Simulation summary

a free-standing (110) film of 8 cation layers cut from monoclinic (P21/c) Hf0.5Zr0.5O2, Hf and Zr in alternate planes, with 2 × (O replaced by 2 F) on each face per 38 Å² cell by r2SCAN on r2SCAN+rVV10 geometries (remark: not checked against measurements) => surface energy (mean of both faces, relative to the crystal and free HF and H2O at 0 K) -0.4 J/m², energy relative to the bulk monoclinic (P21/c) phase and free HF and H2O at 0 K -118.4 meV per cation, energy of the crystal that it was cut from relative to the bulk monoclinic (P21/c) phase 0.3 meV per cation, energy change from the bare film (per O replaced by 2 F, taking up HF and giving off H2O, negative if favorable) -2.353 eV, magnitude of the difference between its faces' vacuum levels 0.07 eV